transition-state theory on r2SCAN+rVV10 run on dehydrated surface of amorphous SiO2 bearing strained, exposed Si centers and 1.4 free OH groups per square nanometer, reaction SiMe3(NMe2) → SiMe3* + NMe2* (opening one of the surface's Si-O bonds; SiMe3(NMe2) = (dimethylamino)trimethylsilane), 1.45 nm² supercell, gas pressure 10 Pa (remark: this method missed its lab check on sticking probabilities; a lower path may exist; an unconfirmed saddle; one patch of a glass that a learned potential made; the slab has a lower form; with estimated vibrations) finished: log10 of the site-normalized net reaction rate in s⁻¹ at 150 °C, with competing channels neglected = 3.8, log10 of the site-normalized net reaction rate in s⁻¹ at 250 °C, with competing channels neglected = 4.3, log10 of the site-normalized net reaction rate in s⁻¹ at 350 °C, with competing channels neglected = 4.3, log10 of the site-normalized net reaction rate in s⁻¹ at 450 °C, with competing channels neglected = 4.1
transition-state theory on optB88-vdW//r2SCAN+rVV10 run on bare Ru(0001), reaction Hf(NMe2)4 → C8H23HfN4* + H* (by C-H scission; Hf(NMe2)4 = tetrakis(dimethylamido)hafnium) at a full inhibitor layer of 1-hexyne (bound by BuCCH → C6H9* + ½ H2; 6.3 per nm²), less one molecule per cell,, 1.57 nm² cell, gas at 10 Pa (remark: not checked against measurements; from a constrained structure, not a true saddle; the final products' energy is unknown; with estimated vibrations) finished: log10 of the site-normalized net reaction rate in s⁻¹ at 150 °C, with competing channels neglected = -47.0, log10 of the site-normalized net reaction rate in s⁻¹ at 250 °C, with competing channels neglected = -39.3, log10 of the site-normalized net reaction rate in s⁻¹ at 350 °C, with competing channels neglected = -34.0
transition-state theory on rev-vdW-DF2//r2SCAN+rVV10 run on clean W(110) surface, reaction AlMe3 → AlMe2* + Me* (AlMe3 = trimethylaluminium) at a full inhibitor layer of aniline (bound by aniline → C6H6N* + ½ H2; 2.0 per nm²), less one molecule per cell,, 1.48 nm² supercell, gas pressure 10 Pa (remark: not checked against measurements; with estimated vibrations) finished: log10 of the site-normalized net reaction rate in s⁻¹ at 150 °C, with competing channels neglected = 4.5, log10 of the site-normalized net reaction rate in s⁻¹ at 250 °C, with competing channels neglected = 4.3, log10 of the site-normalized net reaction rate in s⁻¹ at 350 °C, with competing channels neglected = 3.8
transition-state theory on HSE06-D3(BJ)//r2SCAN+rVV10 run on amorphous Si3N4 with 4.3 NH2 and 4.3 NH per nm², reaction [C11H19O2]* + RuO4 → [C11H19O2]O2RuO2* at a full inhibitor layer of 2,2,6,6-tetramethyl-3,5-heptanedione (enol) (bound by Hthd + NH2* → C11H19O2* + NH3; 1.7 per nm²), 1.16 nm² cell, gas at 10 Pa (remark: not checked against measurements; its edge-sharing tetrahedra may be unusually reactive; its electronic state is in doubt; one patch of a glass that a learned potential made; the product can fall back, so it assumes a further step that takes 1 s; the slab has a lower form; with estimated vibrations) finished: log10 of the site-normalized net reaction rate in s⁻¹ at 150 °C, with competing channels neglected = -7.3, log10 of the site-normalized net reaction rate in s⁻¹ at 250 °C, with competing channels neglected = -5.9, log10 of the site-normalized net reaction rate in s⁻¹ at 350 °C, with competing channels neglected = -5.0
transition-state theory on ωB97M-V//r2SCAN+rVV10 run on a-HfO2 (6.7 OH/nm²), reaction [C6H6N]* + HfCl4 → Cl* + [C6H6N]HfCl3 at a full inhibitor layer of aniline (bound by aniline + OH* → C6H6N* + H2O; 4.2 per nm²), 1.19 nm² supercell, gas pressure 10 Pa (remark: not checked against measurements; from a constrained structure, not a true saddle; one patch of a glass that a learned potential made; with estimated vibrations) finished: log10 of the site-normalized net reaction rate in s⁻¹ at 150 °C, with competing channels neglected = -6.4, log10 of the site-normalized net reaction rate in s⁻¹ at 250 °C, with competing channels neglected = -5.6, log10 of the site-normalized net reaction rate in s⁻¹ at 350 °C, with competing channels neglected = -5.0
transition-state theory on rev-vdW-DF2//r2SCAN+rVV10 run on amorphous Al2O3 with 7.2 OH per nm², reaction [C2H3O2]* + Mo(MeCp)(CO)2(NO) → [C2H3O2]Mo(MeCp)(CO)(NO)* + CO (Mo(MeCp)(CO)2(NO) = dicarbonyl(methylcyclopentadienyl)(nitrosyl)molybdenum) at a full inhibitor layer of acetic acid (bound by AcOH + OH* → C2H3O2* + H2O; 5.4 per nm²), less one molecule per cell,, 1.11 nm² cell, gas at 10 Pa (remark: not checked against measurements; an unconfirmed saddle; one patch of a glass that a learned potential made; the reference layer relaxed to a lower form; the slab has a lower form; with estimated vibrations) finished: log10 of the site-normalized net reaction rate in s⁻¹ at 150 °C, with competing channels neglected = -14.9, log10 of the site-normalized net reaction rate in s⁻¹ at 250 °C, with competing channels neglected = -12.3, log10 of the site-normalized net reaction rate in s⁻¹ at 350 °C, with competing channels neglected = -10.5
transition-state theory on rev-vdW-DF2//r2SCAN+rVV10 run on a-TiO2 (4.1 OH/nm²), reaction O-H* + RuCpEt(CO)2 → O-RuEt(CO)2* + CpH (RuCpEt(CO)2 = dicarbonyl(cyclopentadienyl)(ethyl)ruthenium), 1.46 nm² supercell, gas pressure 10 Pa (remark: this method missed its lab check on sticking probabilities; a higher saddle may lie on the way; one patch of a glass that a learned potential made; with estimated vibrations) finished: log10 of the site-normalized net reaction rate in s⁻¹ at 150 °C, with competing channels neglected = -8.9, log10 of the site-normalized net reaction rate in s⁻¹ at 250 °C, with competing channels neglected = -6.9, log10 of the site-normalized net reaction rate in s⁻¹ at 350 °C, with competing channels neglected = -5.6, log10 of the site-normalized net reaction rate in s⁻¹ at 450 °C, with competing channels neglected = -4.7
transition-state theory on rev-vdW-DF2//r2SCAN+rVV10 run on clean Mo(110) surface, reaction Hf(NMe2)4 → C8H23HfN4* + H* (by C-H scission; Hf(NMe2)4 = tetrakis(dimethylamido)hafnium) at a full inhibitor layer of trimethoxy(propyl)silane (bound by Si(nPr)(OMe)3 → SiC5H13O2* + CH2O* + ½ H2; 2.0 per nm²), less one molecule per cell,, 1.54 nm² supercell, gas pressure 10 Pa (remark: not checked against measurements; assumes that the H is carried off; with estimated vibrations) finished: log10 of the site-normalized net reaction rate in s⁻¹ at 150 °C, with competing channels neglected = -1.0, log10 of the site-normalized net reaction rate in s⁻¹ at 250 °C, with competing channels neglected = -2.0, log10 of the site-normalized net reaction rate in s⁻¹ at 350 °C, with competing channels neglected = -2.6
transition-state theory on rev-vdW-DF2//r2SCAN+rVV10 run on clean TiN(100), reaction [C4H9O3P]H* + Ru(EtCp)2 → [C4H9O3P]Ru(EtCp)* + EtCpH (Ru(EtCp)2 = bis(ethylcyclopentadienyl)ruthenium) at a full inhibitor layer of butylphosphonic acid (bound by BuPO3H2 → PC4H10O3* + ½ H2; 5.6 per nm²), less one molecule per cell,, 1.78 nm² supercell, gas pressure 10 Pa (remark: not checked against measurements; from a constrained structure, not a true saddle; the final products' energy is unknown; with estimated vibrations) finished: log10 of the site-normalized net reaction rate in s⁻¹ at 150 °C, with competing channels neglected = -75.4, log10 of the site-normalized net reaction rate in s⁻¹ at 250 °C, with competing channels neglected = -61.2, log10 of the site-normalized net reaction rate in s⁻¹ at 350 °C, with competing channels neglected = -51.5